First-principles data

hybrid DFT (HSE06) run on Ba3Sr3Sb2As4 (space group P-62m, hexagonal) finished: theoretical smallest direct gap = 1.18 eV, theoretical fundamental gap including spin–orbit effects = 0.55 eV, theoretical min. direct gap (incl. SOC) = 1.15 eV